At the r2SCAN meta-GGA level, SrAu$_6$Ga (R-3m, #166) shows a quadrupole coupling size (Au) of 213 MHz and a highest NQR line (Au) of 111 MHz.
At the r2SCAN+rVV10 level, CoAuTe$_4$ (P2/m, #10) shows a quadrupole coupling size (Au) of 327 MHz and a highest NQR line (Au) of 166 MHz.
According to r2SCAN meta-GGA, Mg$_2$Ir$_2$Si (Immm, #71) has a quadrupole coupling size (Ir) of 799 MHz and a highest NQR line (Ir) of 400 MHz.
At the r2SCAN+U level, CrIrO$_4$ (Cmmm, #65) shows a quadrupole coupling size (Ir) of 394 MHz and a highest NQR line (Ir) of 197 MHz.
At the r2SCAN meta-GGA level, CaIrAlSi$_2$ (I-4m2, #119) shows a quadrupole coupling size (Ir) of 115 MHz, a highest NQR line (Ir) of 57.4 MHz and a field gradient's asymmetry (Si) of 0.56.
According to r2SCAN meta-GGA, Mg$_3$Ir$_2$Al (Fd-3m, #227) has a quadrupole coupling size (Ir) of 273 MHz and a highest NQR line (Ir) of 136 MHz.
At the r2SCAN meta-GGA level, Ba$_2$IrCuGa$_6$ (R-3m, #166) shows a quadrupole coupling size (Ir) of 170 MHz and a highest NQR line (Ir) of 85.0 MHz.
At the r2SCAN meta-GGA level, CuAuF$_5$ (P-1, #2) shows a quadrupole coupling size (Au) of 265 MHz and a highest NQR line (Au) of 133 MHz.
According to r2SCAN meta-GGA, Ir2HfAl (P4/mmm) has a quadrupole coupling size (Hf) of 976 MHz and a highest NQR line (Hf) of 209 MHz.
At the r2SCAN+rVV10 level, CsHg$_2$InCl$_8$ (P-1, #2) shows a quadrupole coupling size (Hg) of 423 MHz and a highest NQR line (Hg) of 214 MHz.
At the r2SCAN meta-GGA level, Ca$_2$AuZn$_2$P$_3$ (P6$_3$/mmc, #194) shows a quadrupole coupling size (Au) of 787 MHz and a highest NQR line (Au) of 394 MHz.
At the r2SCAN meta-GGA level, Ba$_3$ZnRuIrO$_9$ (P-3m1, #164) shows a quadrupole coupling size (Ir) of 265 MHz and a highest NQR line (Ir) of 136 MHz.
At the r2SCAN meta-GGA level, Y8RuAu2 (C2/m) shows a quadrupole coupling size (Au) of 272 MHz and a highest NQR line (Au) of 141 MHz.
According to r2SCAN meta-GGA, La$_2$Rh$_3$AuGe$_4$ (P-4m2, #115) has a quadrupole coupling size (Au) of 79.1 MHz and a highest NQR line (Au) of 39.6 MHz.
According to r2SCAN meta-GGA, Pd$_2$Cu$_5$Au$_2$ (C2/m, #12) has a quadrupole coupling size (Au) of 57.3 MHz and a highest NQR line (Au) of 32.2 MHz.
At the r2SCAN+rVV10 level, Ca$_2$AuP (R-3m, #166) shows a quadrupole coupling size (Au) of 67.5 MHz and a highest NQR line (Au) of 33.7 MHz.
According to r2SCAN meta-GGA, Mn$_2$Rh$_3$Ir$_2$ (C2/m, #12) has a quadrupole coupling size (Ir) of 25.6 MHz and a highest NQR line (Ir) of 13.3 MHz.
At the r2SCAN meta-GGA level, La$_2$Pd$_3$AuGa$_4$ (P-4m2, #115) shows a quadrupole coupling size (Au) of 68.2 MHz and a highest NQR line (Au) of 34.1 MHz.
At the r2SCAN meta-GGA level, CaIrIn (Pnma, #62) shows a quadrupole coupling size (Ir) of 180 MHz and a highest NQR line (Ir) of 102 MHz.
According to r2SCAN meta-GGA, Sr$_2$AuGa$_3$ (P-6m2, #187) has a quadrupole coupling size (Au) of 381 MHz and a highest NQR line (Au) of 191 MHz.
According to r2SCAN meta-GGA, BaAu$_2$Zn (Pnma, #62) has a quadrupole coupling size (Au) of 345 MHz and a highest NQR line (Au) of 194 MHz.
At the r2SCAN meta-GGA level, Mg$_2$IrPd (P4/mmm, #123) shows a quadrupole coupling size (Ir) of 136 MHz and a highest NQR line (Ir) of 68.0 MHz.
At the r2SCAN meta-GGA level, MgIrSi2 (Cmcm) shows a quadrupole coupling size (Ir) of 229 MHz and a highest NQR line (Ir) of 115 MHz.
At the r2SCAN meta-GGA level, La$_2$Rh$_4$AuSb$_3$ (P-4m2, #115) shows a quadrupole coupling size (Au) of 87.2 MHz and a highest NQR line (Au) of 43.6 MHz.